Task: estimate the DFT-r2SCAN result for Li2CdGeSe4 in I-42m.
Answer: lowest zone-center optical phonon frequency (negative if imaginary) -119.0 cm⁻¹, mean electronic dielectric constant ε∞ 6.618 and zero-frequency electronic refractive index (directional average) 2.573

Task: estimate the r2SCAN+D3(BJ) result for AsS2 in P2_1.
Answer: cell volume per atom 22.7 Å³/atom